Within r²SCAN+rVV10, BN2Sb (space group No. 160) is found to have a volume of 11 Å³ per atom.
Within DFT-PBEsol, cubic O3SnSr (space group No. 221) (on the lattice of BaSnO3) is found to have a mean distance to the nearest neighbour of 2.233 Å and a mean distance from the Sr site to its 12 nearest neighbours of 2.917 Å.